[r²SCAN+U] srebrodolskite (Fe2Ca2O5): K0 = 138 GPa